Calculated properties

| formula | space group | measured | method | G-modulus [GPa] | modulus of elasticity [GPa] | lateral contraction ratio ν | density [g/cm3] | bulk modulus B [GPa] | A_U |
|---|---|---|---|---|---|---|---|---|---|
| Sr-Ir-Bi compound Sr6IrBi2 | P-62m, no. 189 | - | r2SCAN+rVV10 | 19.2 | 48.2 | 0.26 | 5.94 | 33.1 | 0.05 |
| GaAgGeTe4 | I-4, no. 82 | - | r2SCAN+rVV10 | 18.4 | 46.8 | 0.27 | 5.86 | 33.8 | 0.94 |
| Ca-Zn-Ga compound Ca5Zn2Ga | I4/mcm, no. 140 | - | r²SCAN | 17.2 | 43.8 | 0.27 | 2.86 | 31.7 | 1.0 |
| Ir-Cu-Ga compound Ir6CuGa5 | Cmmm, no. 65 | - | r²SCAN | 97.9 | 260 | 0.33 | 15.9 | 250 | 0.08 |
| ScCoIrIn | F-43m | - | r²SCAN | 67.1 | 174 | 0.30 | 10.6 | 145 | 0.76 |
| Cu-Sn compound Cu5Sn | C2, no. 5 | - | r²SCAN | 34.5 | 95.5 | 0.38 | 9.20 | 138 | 2.0 |
| aluminum iridium oxide AlIrO4 | I41md, no. 109 | - | r²SCAN | 129 | 330 | 0.28 | 8.05 | 250 | 1.3 |
| NbGeSb | P4/nmm | - | r²SCAN | 92.0 | 224 | 0.22 | 8.31 | 132 | 0.10 |
| vanadium ruthenium nitride V2RuN | R3m, no. 160 | - | r²SCAN | 132 | 344 | 0.30 | 8.11 | 288 | 0.44 |
| strontium ruthenium oxide Sr2RuO5 | Pnma, no. 62 | - | r²SCAN | 50.4 | 129 | 0.28 | 5.57 | 99.0 | 0.11 |
| double perovskite CaBa2TeO6 | - | density 6.04 g/cm³ (perovskite-type, X-ray density) | r²SCAN | 71.5 | 178 | 0.25 | 6.01 | 118 | 0.08 |
| lanthanum chromium carbide La2Cr2C3 | C2/m, no. 12 | - | r²SCAN | 52.3 | 137 | 0.31 | 6.51 | 122 | 0.73 |
| CaSb2F8 | C2/m, no. 12 | - | r2SCAN+rVV10 | 13.7 | 36.1 | 0.32 | 4.24 | 32.0 | 6.8 |
| La5Al4Br4 | I4/mcm | - | r2SCAN+rVV10 | 33.4 | 82.8 | 0.24 | 5.39 | 52.4 | 0.29 |
| Ba-Y-Mg compound Ba4YMg5 | P4/mmm, no. 123 | - | r²SCAN | 13.2 | 32.4 | 0.23 | 3.28 | 20.0 | 1.9 |
| strontium cadmium phosphide SrCd2P2 | P-3m1, no. 164 | - | r²SCAN | 37.2 | 92.2 | 0.24 | 5.18 | 58.9 | 0.09 |
| Er-Pt-Sn compound ErPtSn | P-62m, no. 189 | - | r²SCAN | 61.3 | 158 | 0.29 | 12.6 | 124 | 0.16 |
| HfTa3Mn8 | P3m1 | - | r²SCAN | 103 | 230 | 0.12 | 11 | 99.6 | 0.01 |
| Nb-Fe-Ir compound NbFe4Ir | F-43m, no. 216 | - | r²SCAN | 93.4 | 243 | 0.30 | 10.8 | 202 | 0.25 |
| calcium manganese nitride Ca3Mn3N5 | P-1, no. 2 | - | r²SCAN | 47.9 | 125 | 0.30 | 4.01 | 102 | 0.77 |
| vacancy-ordered double perovskite dipotassium hexachloropalladate | - | - | r²SCAN | 9.4 | 24.0 | 0.27 | 2.84 | 17.7 | 0.26 |
| niobium germanide Nb3Ge2 | P4/mbm, no. 127 | - | r²SCAN | 97.2 | 249 | 0.28 | 8.42 | 187 | 0.18 |
| YScO3 | P63cm | YScO3 (perovskite, Pnma): density 4.931 g/cm³ (from unit-cell volume) | r²SCAN | 76.1 | 197 | 0.30 | 4.52 | 162 | 0.12 |
| Sr3Zn2In3 | Cmcm | - | r²SCAN | 21.5 | 54.2 | 0.26 | 5.31 | 37.2 | 0.25 |